Calculated properties

crystal & symmetry & method & volume [Å³ per atom] \\
\hline
HfZr$_3$N$_3$ & Pm$\bar{3}$m & r2SCAN meta-GGA & 13.6 \\
Fe$_4$ZrO$_8$ & C2 & r2SCAN meta-GGA & 11.3 \\
BaInNb$_2$N$_5$ & P2$_1$2$_1$2$_1$ & r2SCAN meta-GGA & 17.6 \\
NaCaCuCl$_4$ & Pnma & r2SCAN meta-GGA & 24.7 \\